First-principles data

1. Ni(CO)2⁺ + H2O + 2e⁻ channel in electron ionization of gas-phase Ni(CO)2(OH2): ωB97M-V//ωB97X-D3(BJ) (remark: not checked against measurements; unsure, as CCSD(T) disagrees; the double hybrid and the other functionals disagree) thermodynamic energy threshold E_thr at 0 K 7.71 eV
2. the gas-phase ion-pair formation e⁻ + Zr(O)H → ZrO⁺ + H⁻ + e⁻: PBE0-D3(BJ)//ωB97X-D3(BJ) (remark: not checked against measurements) thermodynamic energy threshold E_thr at 0 K 8.89 eV
3. appearance of F⁺ from gaseous SnF2Cl under electron impact (co-products: SnFCl + 2 e⁻): ωB97M-V//ωB97X-D3(BJ) (remark: not checked against measurements) thermodynamic energy threshold E_thr at 0 K 20.17 eV
4. gas-phase dissociative ionization e⁻ + Cu(acac)(PF3) → Cu(PF3) + acac⁺ (rearranged) + 2 e⁻, acac: acetylacetonato: B2GP-PLYP-D3(BJ)//ωB97X-D3(BJ) (remark: not checked against measurements) thermodynamic energy threshold E_thr at 0 K 13.09 eV
5. the gas-phase dissociative ionization e⁻ + ZnMeEt → ZnEt⁺ + CH3 + 2 e⁻: r2SCAN-D4//ωB97X-D3(BJ) (remark: not checked against measurements) thermodynamic energy threshold E_thr at 0 K 9.95 eV
6. gas-phase ion-pair formation e⁻ + SeHMe → SeH⁻ + CH3⁺ + e⁻: PBE0-D3(BJ)//ωB97X-D3(BJ) (remark: not checked against measurements) thermodynamic energy threshold E_thr at 0 K 10.55 eV
7. the gas-phase ion-pair formation e⁻ + InH2(iPr) → InH(iPr)⁺ + H⁻ + e⁻: B2GP-PLYP-D3(BJ)//ωB97X-D3(BJ) (remark: not checked against measurements) thermodynamic energy threshold E_thr at 0 K 8.35 eV
8. the gas-phase ion-pair formation e⁻ + YH2(OH) → YH(OH)⁺ + H⁻ + e⁻: CCSD(T)//ωB97X-D3(BJ) (remark: not checked against measurements) thermodynamic energy threshold E_thr at 0 K 8.21 eV
9. the gas-phase dissociative electron attachment e⁻ + Mn(CO)4 → Mn(CO)3⁻ + CO: PBE0-D3(BJ)//ωB97X-D3(BJ) (remark: not checked against measurements; the double hybrid and the other functionals disagree; a ground state's spin is unsure) thermodynamic energy threshold E_thr at 0 K -0.07 eV
10. gas-phase dissociative ionization e⁻ + CH2=CMeCOOMe → CH3OC(O)CCH2⁺ (rearranged) + CH3 + 2 e⁻, parent molecule: methyl methacrylate: PBE0-D3(BJ)//ωB97X-D3(BJ) thermodynamic energy threshold E_thr at 0 K 12.33 eV
11. the gas-phase dissociative ionization e⁻ + AlCl2(NH3) → AlCl2⁺ + NH3 + 2 e⁻: CCSD(T)//ωB97X-D3(BJ) (remark: not checked against measurements) thermodynamic energy threshold E_thr at 0 K 9.00 eV
12. gas-phase dissociative electron attachment e⁻ + OMCTS → C7H21O4Si4 (SMILES C[Si]1O[Si](C)(C)O[Si](C)(C)O[Si](C)(C)O1) + CH3⁻, parent molecule: octamethylcyclotetrasiloxane: r2SCAN-D4//ωB97X-D3(BJ) (remark: not checked against measurements) thermodynamic energy threshold E_thr at 0 K 3.91 eV
13. the gas-phase dissociative electron attachment e⁻ + InMe(nPr) → InMe⁻ + nPr: ωB97M-V//ωB97X-D3(BJ) (remark: not checked against measurements) thermodynamic energy threshold E_thr at 0 K 0.83 eV
14. gas-phase dissociative electron attachment e⁻ + Cu(acac)(PH3) → Cu(PH3)⁻ (as loosely held pieces) + acac, acac: acetylacetonato: PBE0-D3(BJ)//ωB97X-D3(BJ) (remark: not checked against measurements) thermodynamic energy threshold E_thr at 0 K 3.37 eV
15. gas-phase dissociative ionization e⁻ + Zn(allyl)2 → Zn(allyl)⁺ + allyl + 2 e⁻: r2SCAN-D4//ωB97X-D3(BJ) (remark: not checked against measurements) thermodynamic energy threshold E_thr at 0 K 9.10 eV
16. polar dissociation of an isolated TaCl2(OH) molecule to TaCl2⁺ and OH⁻ by electron impact: r2SCAN-D4//ωB97X-D3(BJ) (remark: not checked against measurements; a ground state's spin is unsure) thermodynamic energy threshold E_thr at 0 K 11.46 eV
17. the gas-phase dissociative electron attachment e⁻ + TiCl3(NHMe) → TiCl2(NHMe) + Cl⁻: B2GP-PLYP-D3(BJ)//ωB97X-D3(BJ) (remark: not checked against measurements) thermodynamic energy threshold E_thr at 0 K 0.75 eV
18. appearance of I⁺ from gaseous C2F3I under electron impact (co-products: C2F3 + 2 e⁻), parent molecule: trifluoroiodoethylene: ωB97M-V//ωB97X-D3(BJ) thermodynamic energy threshold E_thr at 0 K 13.20 eV
19. reaction RuO2Br(g) + e⁻ → RuOBr(g) + O⁻(g): CCSD(T)//ωB97X-D3(BJ) (remark: not checked against measurements; some of this molecule's thresholds have a large triples correction; a ground state's spin is unsure) thermodynamic energy threshold E_thr at 0 K 3.86 eV
20. gas-phase DEA reaction CClBr2 + e⁻ → CClBr⁻ + Br: PBE0-D3(BJ)//ωB97X-D3(BJ) (remark: not checked against measurements) thermodynamic energy threshold E_thr at 0 K 0.63 eV
21. the gas-phase dissociative electron attachment e⁻ + Mo(CO)5(PMe3) → Mo(CO)4(PMe3)⁻ + CO: r2SCAN-D4//ωB97X-D3(BJ) (remark: not checked against measurements) thermodynamic energy threshold E_thr at 0 K 0.27 eV
22. the gas-phase dissociative electron attachment e⁻ + FeCp(CO)2 → Fe(CO)2⁻ + Cp: B2GP-PLYP-D3(BJ)//ωB97X-D3(BJ) (remark: not checked against measurements; the double hybrid and the other functionals disagree; spin-contaminated; a ground state's spin is unsure) thermodynamic energy threshold E_thr at 0 K 3.84 eV
23. the gas-phase dissociative ionization e⁻ + TaF3Cl2 → TaF2Cl2⁺ + F + 2 e⁻: r2SCAN-D4//ωB97X-D3(BJ) (remark: not checked against measurements) thermodynamic energy threshold E_thr at 0 K 13.11 eV
24. gas-phase dissociative electron attachment e⁻ + InCl3(NMe3) → InCl2(NMe3)⁻ + Cl: PBE0-D3(BJ)//ωB97X-D3(BJ) (remark: not checked against measurements) thermodynamic energy threshold E_thr at 0 K 1.46 eV
25. the gas-phase dissociative electron attachment e⁻ + BH2Me → BHMe⁻ + H: CCSD(T)//ωB97X-D3(BJ) (remark: not checked against measurements) thermodynamic energy threshold E_thr at 0 K 4.35 eV
26. the gas-phase dissociative ionization e⁻ + InEt(hmds) → InEt⁺ + hmds + 2 e⁻, hmds: bis(trimethylsilyl)amido: PBE0-D3(BJ)//ωB97X-D3(BJ) (remark: not checked against measurements) thermodynamic energy threshold E_thr at 0 K 8.90 eV
27. gas-phase DEA reaction NiBr2 + e⁻ → NiBr⁻ + Br: PBE0-D3(BJ)//ωB97X-D3(BJ) (remark: not checked against measurements; a ground state's spin is unsure) thermodynamic energy threshold E_thr at 0 K 1.84 eV
28. gas-phase dissociative electron attachment e⁻ + iBu → CH3CH(CH)CH3⁻ + H, parent molecule: isobutyl radical: r2SCAN-D4//ωB97X-D3(BJ) (remark: not checked against measurements) thermodynamic energy threshold E_thr at 0 K 3.98 eV
29. appearance of H⁺ from gaseous RuH2Cl2 under electron impact (co-products: RuHCl2 + 2 e⁻): ωB97M-V//ωB97X-D3(BJ) (remark: not checked against measurements) thermodynamic energy threshold E_thr at 0 K 15.82 eV
30. the gas-phase dissociative ionization e⁻ + GaCl2(PH3) → GaCl(PH3)⁺ + Cl + 2 e⁻: ωB97M-V//ωB97X-D3(BJ) (remark: not checked against measurements) thermodynamic energy threshold E_thr at 0 K 10.63 eV
31. electron-induced dipolar dissociation of gaseous IrH(PF3)3 into H⁻ and Ir(PF3)3⁺: r2SCAN-D4//ωB97X-D3(BJ) (remark: not checked against measurements) thermodynamic energy threshold E_thr at 0 K 10.23 eV
32. reaction CF3(g) + e⁻ → CF2(g) + F⁻(g): ωB97M-V//ωB97X-D3(BJ) (remark: not checked against measurements) thermodynamic energy threshold E_thr at 0 K 0.20 eV